Task: estimate the GGA-PBEsol result for InPS₂Se₂ (space group No. 5) (remark: without LO-TO splitting).
Answer: maximum zone-center phonon frequency (no LO-TO splitting) 532 cm-1

Q: What does SevenNet-0+D3(BJ) (machine-learned potential) give for Rb2CaMgF6 (space group Fm-3m) (remark: without LO-TO splitting)?
A: The maximum zone-center phonon frequency (no LO-TO splitting) is 466 cm-1.